Computed values

We ran LDA on r2SCAN+rVV10 geometries on a free-standing (001) slab of polar orthorhombic (Pca21) ZrO2 with 6 cation layers (polar axis c, 1×2 cell, with 2 × (OH⁻ added on the positive face and H⁺ added on the negative face), doped with 1 Si for Zr per 53 Å² cell, dopants in the middle layers) (remark: not checked against measurements) and found that its Si dopant formation energy with α-cristobalite as the source and m-ZrO2 as the sink is 1.130 eV per Si. When an m-Hf0.5Zr0.5O2 (-111) slab in vacuum (P21/c, 6 cation layers) (Hf and Zr in alternate planes, bare, doped with 1 Si for Hf per 44 Å² cell, dopants in the second cation layer) is calculated with r2SCAN on r2SCAN+rVV10 geometries (remark: not checked against measurements), the Si dopant formation energy with α-cristobalite as the source and m-HfO2 as the sink is 2.133 eV per Si and the change in vacuum-level offset upon doping (face nearer the dopants minus far face) is -0.40 eV. We ran PBEsol on r2SCAN+rVV10 geometries on an m-HfO2 (001) slab in vacuum (P21/c, 6 cation layers) (2×1 cell, bare, doped with 1 Si for Hf per 53 Å² cell, dopants in the middle layers) (remark: not checked against measurements) and found that its Si dopant formation energy with α-cristobalite as the source and m-HfO2 as the sink is 1.483 eV per Si and its doping-induced change in vacuum-level offset (absolute value) is 0.11 eV.